Formula  Space group  Case  Functional  Result
triclinic Pt4PdNi7  P-1, No. 2  -  PET-OMat-S (machine-learned potential)  Voigt–Reuss–Hill shear modulus 74.36 GPa; VRH Young's modulus 199.0 GPa; polycrystalline Poisson's ratio ν (Hill average) 0.338; polycrystalline longitudinal sound velocity 4.677 km/s; v_t (polycrystal) 2.315 km/s; Debye temperature (elastic) 329.5 K
cubic Mo3Cu  Pm-3n, No. 223  -  PET-OMat-S (machine-learned potential)  Voigt–Reuss–Hill shear modulus 50.43 GPa; VRH Young's modulus 139.5 GPa; C11 317.2 GPa; C12 139.8 GPa; C44 33.91 GPa; polycrystalline Poisson's ratio ν (Hill average) 0.383
rhombohedral Li3VSSe3  R3m, No. 160  -  DFT-PBEsol  Voigt–Reuss–Hill shear modulus 4.72 GPa; VRH Young's modulus 12.40 GPa; C11 16.56 GPa; C12 5.82 GPa; C13 10.03 GPa
monoclinic Hg3PI3  Pm, No. 6  on the lattice of Hg3AsI3  PET-OMAD-S (machine-learned potential)  Voigt–Reuss–Hill shear modulus 6.68 GPa; VRH Young's modulus 17.23 GPa; polycrystalline Poisson's ratio ν (Hill average) 0.290; polycrystalline longitudinal sound velocity 1.865 km/s; v_t (polycrystal) 1.014 km/s; Debye temperature (elastic) 101.1 K